1. ordered Hf₀.₅Zr₀.₅O₂ (Pc), (Mg_Hf + C_O) complex, an ordered alloy, in its lowest form at each charge: HSE06 (remark: the supercell may bias an open shell's anisotropy; not checked against measurements) change in formation energy at a hydrostatic volume change of -1.5% (charge -1, Fermi level at the valence band top) 113 meV, change in formation energy at a hydrostatic volume change of +1.5% (charge -1, Fermi level at the valence band top) -122 meV, change in formation energy at -2% biaxial strain in the (001) plane (charge -1, Fermi level at the valence band top) -54 meV, change in formation energy at -1% strain under uniaxial stress along [100] (charge -1, Fermi level at the valence band top) -71 meV, change in formation energy at +1% strain under uniaxial stress along [100] (charge -1, Fermi level at the valence band top) 55 meV
2. hafnon (hafnium silicate), (F_O + B_Si) complex, in its lowest form at each charge: HSE06 (remark: not checked against measurements) change in formation energy at a hydrostatic volume change of -1.5% (charge 0) -90 meV, change in formation energy at a hydrostatic volume change of +1.5% (charge 0) 79 meV, change in formation energy at -2% biaxial strain in the (001) plane (charge 0) -118 meV, change in formation energy at +2% biaxial strain in the (001) plane (charge 0) 54 meV, change in formation energy at -1% strain under uniaxial stress along [100] in the most favourable orientation (charge 0) -57 meV, change in formation energy at +1% strain under uniaxial stress along [100] in the most favourable orientation (charge 0) -17 meV
3. monoclinic zirconia (P2₁/c), (Nb_Zr + La_Zr) complex, in its lowest form at each charge: HSE06 (remark: the supercell may bias an open shell's anisotropy; not checked against measurements) change in formation energy at a hydrostatic volume change of -1.5% (charge -1, Fermi level at the valence band top) 202 meV, change in formation energy at a hydrostatic volume change of +1.5% (charge -1, Fermi level at the valence band top) -206 meV, change in formation energy at +2% biaxial strain in the (001) plane (charge -1, Fermi level at the valence band top) -451 meV, change in formation energy at -1% strain under uniaxial stress along [100] (charge -1, Fermi level at the valence band top) 96 meV, change in formation energy at +1% strain under uniaxial stress along [100] (charge -1, Fermi level at the valence band top) -103 meV
4. hafnium oxide (Pca2₁), (Ti_Hf + Mg_Hf) complex, in its lowest form at each charge: HSE06 (remark: the pair may not be bound; the supercell may bias an open shell's anisotropy; not checked against measurements) change in formation energy at a hydrostatic volume change of -1.5% (charge -3, Fermi level at the valence band top) 71 meV, change in formation energy at a hydrostatic volume change of +1.5% (charge -3, Fermi level at the valence band top) -78 meV, change in formation energy at -2% biaxial strain in the (001) plane (charge -3, Fermi level at the valence band top) -67 meV, change in formation energy at +2% biaxial strain in the (001) plane (charge -3, Fermi level at the valence band top) -118 meV, change in formation energy at -1% strain under uniaxial stress along [100] (charge -3, Fermi level at the valence band top) -45 meV, change in formation energy at +1% strain under uniaxial stress along [100] (charge -3, Fermi level at the valence band top) 32 meV
5. bixbyite indium oxide, (N_O + Hf_In) complex, in its lowest form at each charge: HSE06 (remark: the pair may not be bound; not checked against measurements) change in formation energy at a hydrostatic volume change of -1.5% (charge +2, Fermi level at the valence band top) 61 meV, change in formation energy at a hydrostatic volume change of +1.5% (charge +2, Fermi level at the valence band top) -60 meV, change in formation energy at -2% biaxial strain in the (001) plane in the most favourable orientation (charge +2, Fermi level at the valence band top) -22 meV, change in formation energy at +2% biaxial strain in the (001) plane in the most favourable orientation (charge +2, Fermi level at the valence band top) -148 meV, change in formation energy at -1% strain under uniaxial stress along [110] in the most favourable orientation (charge +2, Fermi level at the valence band top) -30 meV, change in formation energy at +1% strain under uniaxial stress along [110] in the most favourable orientation (charge +2, Fermi level at the valence band top) -41 meV
6. α-quartz silica (P3₂21), (Va_Si + P_Si) complex, in its lowest form at each charge: HSE06 (remark: the supercell may bias an open shell's anisotropy; depends on the cell's size; not checked against measurements) change in formation energy at a hydrostatic volume change of -1.5% (charge 0) -54 meV, change in formation energy at a hydrostatic volume change of +1.5% (charge 0) 69 meV, change in formation energy at -2% biaxial strain in the (001) plane (charge 0) 43 meV, change in formation energy at -1% strain under uniaxial stress along [100] in the most favourable orientation (charge 0) -71 meV, change in formation energy at +1% strain under uniaxial stress along [100] in the most favourable orientation (charge 0) -36 meV
7. 4H-silicon carbide, (Ga_Si + F_C) complex, in its lowest form at each charge: HSE06 (remark: not checked against measurements) change in formation energy at a hydrostatic volume change of -1.5% (charge 0) 179 meV, change in formation energy at a hydrostatic volume change of +1.5% (charge 0) -180 meV, change in formation energy at -2% biaxial strain in the (001) plane (charge 0) 39 meV, change in formation energy at +2% biaxial strain in the (001) plane (charge 0) -201 meV, change in formation energy at -1% strain under uniaxial stress along [100] in the most favourable orientation (charge 0) -68 meV, change in formation energy at +1% strain under uniaxial stress along [100] in the most favourable orientation (charge 0) -76 meV
8. gallium nitride, (O_N + Fe_Ga) complex, in its lowest form at each charge: HSE06 (remark: not checked against measurements) change in formation energy at a hydrostatic volume change of -1.5% (charge 0) 51 meV, change in formation energy at a hydrostatic volume change of +1.5% (charge 0) -52 meV, change in formation energy at -2% biaxial strain in the (001) plane (charge 0) 102 meV, change in formation energy at +2% biaxial strain in the (001) plane (charge 0) -150 meV, change in formation energy at -1% strain under uniaxial stress along [100] in the most favourable orientation (charge 0) 19 meV, change in formation energy at +1% strain under uniaxial stress along [100] in the most favourable orientation (charge 0) -27 meV